Simulation summary

ethanethiol/Ni(100) adsorption system with a bare substrate surface, non-dissociative adsorption, θ = 1.04 nm⁻² by vdW-DF2 (remark: at best metastable, as a reacted form is lower in r2SCAN+rVV10) -> length of the shortest adsorbate-to-surface S-Ni bond 2.24 angstrom